DFT results

intermetallic La3Sn in Pnma, treated as non-magnetic; r2SCAN meta-GGA; E_form -0.51 eV per atom
Tm2Cr2O7 (thulium chromium oxide) in I4_1/a; r²SCAN+U (remark: 4f moments left out); magnetic moment per atom 0.36 Bohr magnetons per atom
HfTa3Mn3Fe4Zn in P3m1, pair: Fe Mn; a learned potential, in random cells that it relaxed and DFT didn't; MLIP ordering energy (MLIP-relaxed cells, no DFT relaxation) 9 meV/atom
orthorhombic CoSe2 in Pnnm; r2SCAN meta-GGA; G 52 GPa; elastic modulus 133 GPa
Cu3SiO3 in P1; r2SCAN meta-GGA; average volume per atom 12.3 Å³ per atom
V5Mn4Al2Si (vanadium manganese aluminum silicide) in P-3m1; r2SCAN meta-GGA; G 103 GPa; elastic modulus 237 GPa
Na2NbSe3 (sodium niobium selenide) in P6_3/mcm, double counting: following, kelvin: 600; r²SCAN+DMFT at 600 K; magnetic-ion character at the poorer band edge in DMFT, set to 0 if gapless or if a wide band determines the gap 0.00 %
Ti3S4F in P2_1/c; r²SCAN+rVV10; average volume per atom 18.1 Å³ per atom